First-principles data

When orthorhombic AlCo2Lu2 (space group No. 71) is calculated with r²SCAN, the number of electrons in occupied 3p states per Al atom is 2.4 and the occupied Al 3p band center relative to the Fermi level is -2.80 eV.